DFT results

Crystal & Space group & Theory & Calculated offset of the absorption onset above the band gap [eV] & Direct optical absorption onset E_onset at 10 μm⁻¹ [eV] & α_direct at λ = 589 nm [per μm] & Ideal solar conversion efficiency of a 0.5 micron thick PV cell without phonon-assisted absorption [%] \\
\hline
V₂InO₆ & #5 & r²SCAN+U shifted to the HSE06 gap & 0.02 & 2.24 & 4.6 & 22.1 \\
Cr₃TlSe₅ & #12 & r²SCAN shifted to the HSE06 gap & 0.59 & 1.94 & 21 & 18.3 \\
RbLiOsCl6 & P312 & r²SCAN+rVV10 shifted to the HSE06 gap & 0.05 & 1.62 & 0.00 & 12.6 \\
HfZr3S8 & R-3m & r²SCAN+rVV10 shifted to the HSE06 gap & 0.91 & 2.66 & 0.22 & 10.8 \\
YLaK₂Te₄ & #10 & r²SCAN shifted to the HSE06 gap + SOC & 0.71 & 2.70 & 0.015 & 9.1 \\
CaRbSb & #129 & r²SCAN+rVV10 shifted to the HSE06 gap & 0.15 & 2.64 & 0.00 & 13.5 \\
SnInAgS₄ & #74 & r²SCAN shifted to the HSE06 gap & 0.22 & 2.75 & 6.7 & 25.1 \\
PaLaBa₂As₄ & #10 & r²SCAN+rVV10 shifted to the HSE06 gap & 0.31 & 1.25 & 32 & 11.1 \\
GeTeCl & P-1 & r²SCAN+rVV10 shifted to the HSE06 gap & 0.46 & 1.11 & 27 & 12.4 \\
OsCs₂BrCl₅ & #107 & r²SCAN+rVV10 shifted to the HSE06 gap & 0.18 & 1.74 & 0.068 & 14.5 \\
Cs3Rb2AtO6 & C2/m & r²SCAN shifted to the HSE06 gap & 0.39 & 3.58 & 0.00 & 4.3 \\
AgK₂Cl₄ & #123 & r²SCAN+rVV10 shifted to the HSE06 gap & 0.04 & 1.69 & 0.00 & 13.5 \\